{"formula": "ZrN", "sg": "Fm-3m", "case": "under a constant hydrostatic tension of 2 GPa, in tension along [111], other stresses relaxed, stress and strain counted from the hydrostatic state", "xc": "r²SCAN", "volumetric strain at a tensile strain of 15% [%]": 7.9, "volumetric strain at a tensile strain of 17.5% [%]": 9.7}
{"formula": "WC (tungsten carbide)", "sg": "P-6m2, hexagonal", "case": "WC-type structure, under a constant hydrostatic tension of 2 GPa, in tension along [2-1-10], other stresses relaxed, stress and strain counted from the hydrostatic state", "xc": "r²SCAN", "volumetric strain at a tensile strain of 15% [%]": 8.1, "volumetric strain at a tensile strain of 17.5% [%]": 9.2, "volumetric strain at a tensile strain of 20% [%]": 10.4, "volumetric strain at a tensile strain of 22.5% [%]": 11.4, "volumetric strain at a tensile strain of 25% [%]": 11.8, "volumetric strain at a tensile strain of 27.5% [%]": 12.3}
{"formula": "TiN", "sg": "Fm-3m", "case": "ordered alloy with V on 1 of 8 Ti sites, neutral Ti7VN8 cell of symmetry Fm-3m, in tension along [100], other stresses relaxed", "xc": "r²SCAN", "volumetric strain at a tensile strain of 15% [%]": 10.2, "volumetric strain at a tensile strain of 17.5% [%]": 11.9, "volumetric strain at a tensile strain of 20% [%]": 13.6}
{"formula": "SiC (silicon carbide)", "sg": "F-43m, cubic", "case": "in hydrostatic tension", "xc": "r²SCAN", "volumetric strain at 0.8% mean normal strain [%]": 2.4, "volumetric strain at 2% mean normal strain [%]": 6.1, "volumetric strain at 4% mean normal strain [%]": 12.5, "volumetric strain at 6% mean normal strain [%]": 19.1, "volumetric strain at 8% mean normal strain [%]": 26.0, "volumetric strain at 10% mean normal strain [%]": 33.1}
{"formula": "MgAl2O4 (magnesium aluminate)", "sg": "Fd-3m, cubic", "case": "spinel structure, in tension along [110], other stresses relaxed", "xc": "r²SCAN", "volumetric strain at a tensile strain of 1% [%]": 0.5, "volumetric strain at a tensile strain of 2.5% [%]": 1.1, "volumetric strain at a tensile strain of 5% [%]": 2.1, "volumetric strain at a tensile strain of 7.5% [%]": 2.9, "volumetric strain at a tensile strain of 10% [%]": 3.3, "volumetric strain at a tensile strain of 12.5% [%]": 3.4}